DFT results

O-substituted cubic BN (F-43m) ([O] = 1.3×10²¹ cm⁻³, 1.56% of N sites), neutral dopants in a periodic supercell, undoped r2SCAN lattice parameters, without SOC by r2SCAN (remark: not checked against measurements) => dopant scattering strength for electrons 0.00 eV from the band edge at scattering vector 1.74 Å⁻¹, as rms matrix element times cell volume 110 eV Å³
monoclinic HfO2 (P21/c), Al on Hf's site next to Lu on Hf's site, charge -2 by r2SCAN (remark: such values missed their lab check, which had only other elements) => initial-state chemical shift of the hafnium 4f binding energy for one atom 2.8 Å from the centre of the defect, referenced to the perfect lattice -0.70 eV, initial-state chemical shift of the hafnium 4f binding energy for one atom 3.0 Å from the centre of the defect, referenced to the perfect lattice -0.46 eV
gas-phase reaction Mo(CO)5(tetrahydrofuran) + e⁻ → Mo(CO)5⁻ + tetrahydrofuran⁺ + e⁻, thf: tetrahydrofuran by r²SCAN-D4//ωB97X-D3(BJ) (remark: not checked against measurements) => thermodynamic threshold energy at 0 K 7.90 eV
reconstructed amorphous Al2O3 with OH, then OH replaced by Br at 0.9 per nm², recoil ejection of Br from the surface, outward normal impulse on the bromine atom, bound to 1 surface aluminum atom and recessed 0.55 Å from the highest atom, 1.11 nm² simulation cell at 0 K by r²SCAN molecular dynamics (remark: not checked against measurements; the fragment may still share charge with the slab where its flight was stopped; a learned potential made the glass) => minimum recoil energy for ejection 6.96 eV, threshold recoil energy divided by the unrelaxed removal energy 1.38
m-HfO2(-111) fluorinated to 18.3 F per nm², reaction Hf(NMe3)2* + 4 F* → Hf vacancy + HfF4(NMe3)2(g) at a top Hf atom (originally bonded to 6 F; already out on the surface, 6.3 Å from its lattice site), on a reconstructed surface, cell area 1.31 nm² by ωB97M-V//r²SCAN+rVV10 (remark: not checked against measurements; includes a rearrangement of the surface; the surface has many rebuilt forms, and lower ones may exist; the surface is metastable, as it has a lower form) => desorption energy of the volatile etch product 3.67 eV
single adsorbed silver atom on (111)-oriented platinum strained 3% in biaxial tension by PBEsol => nearest-neighbor Pt distance at the lowest-energy site 2.67 angstrom, had at the global-minimum site (zero at the clean surface's outermost atom) 2.04 angstrom, Bader charge in the most favourable adsorption site 0.25 e, abs(ms) of the adatom from Hirshfeld partitioning, lowest-energy adsorption site 0.00 μB, hcp-hollow energy minus fcc-hollow energy 0.065 eV
gas-phase dissociative ionization e⁻ + Pt(NH2)(acac) → Pt(acac) + NH2⁺ + 2 e⁻, acac: acetylacetonato by ωB97M-V//ωB97X-D3(BJ) (remark: not checked against measurements) => thermodynamic threshold energy at 0 K 14.61 eV
amorphous multicomponent oxide with In, Ga and Zn cations in a mole ratio of 1:4:1, O atom (neighbours Ga at 1.81 Å (which has 4 O), Zn at 2.03 Å (4 O), In at 2.12 Å (6 O)), sample 6, generated by quenching, no defect introduced, smeared by 1 eV, energy axis anchored to the peak position measured for ZnO by r²SCAN with a full core hole (remark: not checked against measurements; a learned potential made the glass) => absolute height of the 1st of 2 peaks in the oxygen K-edge absorption spectrum 1.13 Mb, cross section at the 2nd of 2 maxima in the O K-edge NEXAFS 0.74 Mb
PtSi (Pnma, No. 62), isolated 1.68 nm thick (100) slab, 24-atomic-layer slab, both surfaces Si-terminated, unrelaxed spacing of 0.96 Å to the subsurface Pt layer, T = 300 K, transport along [010] by RPBE on rescaled r²SCAN geometries (remark: not checked against measurements) => ballistic conductance normalised to width 7.55 G₀/nm, specific ballistic conductance Gb/A 0.344 ×10¹⁵ S/m², area-normalized ballistic conductance relative to bulk 0.808, conductivity relative to bulk at the same constant relaxation time 0.659
bare anatase TiO2(101), reaction Zr(NMe2)4 → Zr(NMe2)3* + NMe2* (dissociative adsorption), 1.16 nm² cell by r²SCAN+rVV10 (remark: crowded by its periodic images; the saddle covers only a later part of the step) => calculated E_LUMO − E_HOMO of the thin slab in the TS configuration (surface states counted) 1.26 eV
amorphous In-Ga-O with In:Ga = 1:5, O atom (bonded to 3 Ga at 1.83 to 1.95 Å), no defects, quench #3 by LAK on r²SCAN geometries (remark: such values missed their lab check; a learned potential made the glass) => ¹⁷O quadrupolar coupling constant C_Q 5.01 MHz
non-polar orthorhombic (Pbcn) HfO2 with La on 6.25% of the cation sites, compensating vacancies on 1.56% of the O sites and uncompensated vacancies on 3.12% of the O sites, stress-free, one quasi-random Hf30La2O61 cell by r2SCAN (remark: not checked against measurements; an electronic state is unsure) => calculated band gap (counting any defect levels) 0.53 eV